Simulation summary

DFT-r2SCAN predicts that an O atom (neighbours Zn at 1.87 Å (which has 4 O), Zn at 1.99 Å (5 O), In at 2.02 Å (5 O); 3.66 Å from the defect) at an O vacancy holding one H (charge -1; as H on metal; the missing O was bonded to 1 Ga and 2 Zn; nearest metals Zn at 1.8 Å, Zn at 2.5 Å, Ga at 2.7 Å, Zn at 3.4 Å and Ga at 3.8 Å) in a-InGaZnO$_{4}$ at a low density of 5.53 g/cm³ (remark: not checked against measurements; a learned potential made the glass; metals trap two of the electrons, and in HSE06 such forms are almost never as stable as charge +1; without the cell's charged background, about 0.2 eV higher per unit of positive charge; with the core hole its sign may differ) has an O 1s BE shift (initial state only) vs. mean O BE of the defect-free film of -0.91 eV and an initial-state O 1s core-level binding energy shift relative to the same atom in the defect-free structure of -1.03 eV.
DFT-r2SCAN gives an O atom (bonded to 2 Ga and 1 Zn; 3.09 Å from the defect) at an O vacancy holding one H (charge -1; as H on metal; the missing O was bonded to 1 Ga and 2 Zn; nearest metals Zn at 2.0 Å, Zn at 2.0 Å, Ga at 2.1 Å, In at 2.6 Å and Ga at 3.3 Å) in amorphous oxide with a metal composition of In:Ga:Zn = 5:1:3 (remark: not checked against measurements; a learned potential made the glass; metals trap two of the electrons, and in HSE06 such forms are almost never as stable as charge +1; without the cell's charged background, about 0.2 eV higher per unit of positive charge; with the core hole its sign may differ) an O 1s BE shift (initial state only) vs. mean O BE of the defect-free film of 0.04 eV and an initial-state O 1s core-level binding energy shift relative to the same atom in the defect-free structure of -0.03 eV.
DFT-r2SCAN gives an O atom (bonded to 3 In; to 3 In and 1 Zn without the defect; 2.41 Å from the defect) at an O vacancy holding one H (charge -1; as H on metal; the missing O was bonded to 1 In, 2 Ga and 1 Zn; nearest metals Ga at 1.3 Å, In at 1.7 Å, Zn at 2.7 Å, Ga at 3.1 Å and Zn at 3.3 Å) in amorphous In-Ga-Zn oxide (In:Ga:Zn = 2:1:3) (remark: not checked against measurements; a learned potential made the glass; metals trap two of the electrons, and in HSE06 such forms are almost never as stable as charge +1; without the cell's charged background, about 0.2 eV higher per unit of positive charge; with the core hole its sign may differ) an O 1s BE shift (initial state only) vs. mean O BE of the defect-free film of -0.35 eV and an initial-state O 1s core-level binding energy shift relative to the same atom in the defect-free structure of -0.54 eV.
DFT-r2SCAN gives an O atom (bonded to 3 Ga; 2.70 Å from the defect) at an O vacancy holding one H (charge +1; as H on metal; the missing O was bonded to 3 Ga; nearest metals Ga at 1.7 Å, Ga at 1.9 Å, Ga at 2.1 Å, Ga at 3.3 Å and Ga at 3.4 Å) in amorphous Ga$_{2}$O$_{3}$ (remark: not checked against measurements; a learned potential made the glass; without the cell's charged background, about 0.2 eV higher per unit of positive charge; with the core hole its sign may differ) an O 1s BE shift (initial state only) vs. mean O BE of the defect-free film of 0.18 eV and an initial-state O 1s core-level binding energy shift relative to the same atom in the defect-free structure of -0.26 eV.
DFT-r2SCAN predicts that an O atom (bonded to 2 In and 1 Zn; 2.99 Å from the defect) at an O vacancy holding two H (charge 0; as two H on metals; the missing O was bonded to 1 Ga and 3 Zn; nearest metals Zn at 2.0 Å, Zn at 2.1 Å, Ga at 2.6 Å, Zn at 2.8 Å and Zn at 3.3 Å) in amorphous oxide with a metal composition of In:Ga:Zn = 1:3:6 (remark: not checked against measurements; a learned potential made the glass; with the core hole its sign may differ) has an O 1s BE shift (initial state only) vs. mean O BE of the defect-free film of -0.55 eV and an initial-state O 1s core-level binding energy shift relative to the same atom in the defect-free structure of -0.34 eV.
DFT-r2SCAN predicts that an O atom (neighbours Ga at 1.88 Å (which has 4 O), Ga at 2.05 Å (5 O), In at 2.27 Å (6 O), In at 2.44 Å (6 O); 3.56 Å from the defect) at interstitial H (charge -1; as H on metal; nearest metals In at 1.9 Å, In at 2.0 Å, Ga at 2.6 Å, In at 2.9 Å and Ga at 3.4 Å) in non-crystalline In-Ga oxide of metal composition In:Ga = 1:1 (remark: not checked against measurements; a learned potential made the glass; usually not the lowest form at this charge; includes a lasting rearrangement of the glass; without the cell's charged background, about 0.2 eV higher per unit of positive charge; with the core hole its sign may differ) has an O 1s BE shift (initial state only) vs. mean O BE of the defect-free film of 0.27 eV and an initial-state O 1s core-level binding energy shift relative to the same atom in the defect-free structure of 0.50 eV.
DFT-r2SCAN predicts that an O atom (bonded to 2 In and 2 Ga; 3.60 Å from the defect) at an O vacancy holding two H (charge 0; as two H on metals; the missing O was bonded to 2 In, 1 Ga and 1 Zn; nearest metals Ga at 2.0 Å, In at 2.4 Å, Zn at 2.4 Å, In at 2.5 Å and In at 3.2 Å) in amorphous oxide with a metal composition of In:Ga:Zn = 4:1:1 (remark: not checked against measurements; a learned potential made the glass; with the core hole its sign may differ) has an O 1s BE shift (initial state only) vs. mean O BE of the defect-free film of -0.06 eV and an initial-state O 1s core-level binding energy shift relative to the same atom in the defect-free structure of 0.05 eV.
DFT-r2SCAN predicts that an O atom (bonded to 3 In; 2.26 Å from the defect) at an O vacancy (charge +2; the missing O was bonded to 3 In and 1 Ga; nearest metals Ga at 2.1 Å, In at 2.2 Å, In at 2.6 Å, In at 2.6 Å and Ga at 3.3 Å) in non-crystalline In-Ga oxide of metal composition In:Ga = 2:1 (remark: not checked against measurements; a learned potential made the glass; without the cell's charged background, about 0.2 eV higher per unit of positive charge; with the core hole its sign may differ) has an O 1s BE shift (initial state only) vs. mean O BE of the defect-free film of -0.02 eV and an initial-state O 1s core-level binding energy shift relative to the same atom in the defect-free structure of 0.55 eV.